At the MACE-MPA-0 (machine-learned potential) level, SrPbHf₂O₆ in #44 shows a lowest zone-center optical phonon frequency (negative if imaginary) of 41.15 cm^-1. According to HSE, GaVO₄ (gallium orthovanadate) in #63 has a lowest zone-center optical phonon frequency (negative if imaginary) of 157.5 cm^-1. According to r²SCAN, V3B4 in Immm (+1% uniaxial strain along [100]) has a lowest zone-center optical phonon frequency (negative if imaginary) of 247.6 cm^-1. According to r²SCAN, D03 Fe₃Ge (biaxially strained by +3% in the (110) plane) has a lowest zone-center optical phonon frequency (negative if imaginary) of 160.9 cm^-1. At the SevenNet-l3i5 (machine-learned potential) level, ordered CdS₀.₈Se₀.₂ in #160 shows a lowest zone-center optical phonon frequency (negative if imaginary) of 26.86 cm^-1. According to r²SCAN, Cs2HfCl6 in Fm-3m has a lowest zone-center optical phonon frequency (negative if imaginary) of 50.34 cm^-1, a lattice thermal conductivity at 300 K, averaged over x, y and z of 0.427 W m⁻¹ K⁻¹ and an isotopically pure lattice thermal conductivity κ_pure at 300 K, averaged over x, y and z of 0.429 W m⁻¹ K⁻¹. At the MACE-MPA-0 (machine-learned potential) level, AgGaAl5 in P4/mmm shows a lowest zone-center optical phonon frequency (negative if imaginary) of 75.34 cm^-1. According to BEEF-vdW, alpha-lithia (+4.5% [001] uniaxial strain, lateral dimensions fixed) has a lowest zone-center optical phonon frequency (negative if imaginary) of 372.7 cm^-1. At the HSE level, LuAlO3 in Imma shows a lowest zone-center optical phonon frequency (negative if imaginary) of 78.98 cm^-1. According to optPBE-vdW, GaCl in C2/m (+1.2% shear strain between [100] and [010]) has a lowest zone-center optical phonon frequency (negative if imaginary) of 50.74 cm^-1. At the GGA-PBEsol level, LaRhP in I41md (-2.4% uniaxial strain along [110], other dimensions held) shows a lowest zone-center optical phonon frequency (negative if imaginary) of 88.74 cm^-1. At the SevenNet-0 (machine-learned potential) level, NbCoCu₄ in #216 shows a lowest zone-center optical phonon frequency (negative if imaginary) of 34.21 cm^-1.